First-principles data

Compound, Symmetry, Functional, R2SCAN gap with the coupling [eV]
KPd2(PO4)3, "R-3, no. 148", r2SCAN with spin–orbit coupling, 1.64
C19H11NO2RuS, P-1, r2SCAN with spin–orbit coupling, 2.52
Sr3ZrTi2O9, C2/m, r2SCAN with spin–orbit coupling, 2.46
LaGaOSe2, "Pca2_1, no. 29", r2SCAN with spin–orbit coupling, 1.94
Fr2KLaCl6, Fm-3m, r2SCAN with spin–orbit coupling, 5.46
Fr2BrCl, "R-3m, no. 166", r2SCAN with spin–orbit coupling, 4.41
Ag2SnGeS4, Ama2, r2SCAN with spin–orbit coupling, 1.82
AuAsOS, P21, r2SCAN with spin–orbit coupling, 2.15
KAsF6, "R-3m, no. 166", r2SCAN with spin–orbit coupling, 6.36
AuP10, P-1, r2SCAN with spin–orbit coupling, 1.07
Cs2Th(NO3)6, "P2_1/c, no. 14", r2SCAN with spin–orbit coupling, 4.30
C5H9NOS, "P2_1/c, no. 14", r2SCAN with spin–orbit coupling, 4.17
Y(HF)(BF4)2F, "P2_1/m, no. 11", r2SCAN with spin–orbit coupling, 8.68
Ag3Bi3TiS8, "R-3m, no. 166", r2SCAN with spin–orbit coupling, 0.55
RbNaSnO3, C2/c, r2SCAN with spin–orbit coupling, 2.71
Li5GaGe2O8, "P2_1, no. 4", r2SCAN with spin–orbit coupling, 3.85